Simulation summary

When a Nb_Ti center in BaSe4SrTi in P21/m (on 1 of 4 sublattice sites) is calculated with BLYP (remark: doubtful: it includes the strain energy of another functional's geometry), the ΔE_sub is 1.88 eV.

When a Zn_Ni center (site 1 of 2) in Co2Hf3Ni4Si6 in C2/m (on 1 of 12 sublattice sites) is calculated with DFT-r2SCAN, the ΔE_sub is 1.63 eV.

When a Pt_Ir center in Ir4Mg3Zr in P4/mmm (on 1 of 16 sublattice sites) is calculated with DFT-PBEsol, the ΔE_sub is -1.00 eV.

When a Fe_Ru center in AgCRuSc2 in P4/mmm (on 1 of 6 sublattice sites) is calculated with DFT-r2SCAN, the ΔE_sub is 0.48 eV.

When a C_As center (site 1 of 4) in AlAs4BGa2 in Cm (on 1 of 36 sublattice sites) is calculated with r²SCAN+D3(BJ) (remark: doubtful), the ΔE_sub is 1.62 eV.

When a Hg_Ag center (next to 4 Ag and 8 Pd) in Ag3CuPd4 in C2/m (on 1 of 12 sublattice sites) is calculated with DFT-r2SCAN, the ΔE_sub is -0.32 eV.

We ran DFT-HSE06 on a Co_Al center in tetragonal AlPt3 in P4/mbm (on 1 of 8 sublattice sites) and found that its ΔE_sub is 2.08 eV.

When a Ca_La center in Cu2LaSb2Sr in P-3m1 (on 1 of 4 sublattice sites) is calculated with DFT-PBEsol, the ΔE_sub is 0.58 eV.

When Co substituting for Ge in hexagonal GeSb4Te7 in P-3m1 (1 in 4) is calculated with rVV10, the ΔE_sub is 1.23 eV.

We ran DFT-HSE06 on a P_Ge center in stannite-type Cu2GeHgS4 (on 1 of 4 sublattice sites) and found that its ΔE_sub is 1.92 eV.

When Ba substituting for La in La3Se4 in I-43d (1 in 12) is calculated with optB88-vdW (remark: doubtful: it includes the strain energy of another functional's geometry), the ΔE_sub is -0.28 eV.

We ran HSE06+D3(BJ) on a Cl_Se center (site 1 of 6) in Mo3NbSe6Te2 in P1 (on 1 of 12 sublattice sites) and found that its ΔE_sub is 0.62 eV.